Calculated properties

Formula  Case  Functional  Nearest-neighbour B–S distance, charge state +1 [Å]  Displacement of B from the lattice site in charge state +1 [Å]
galena (lead sulfide)  B<sub>Pb</sub>  r²SCAN+rVV10  1.82  1.39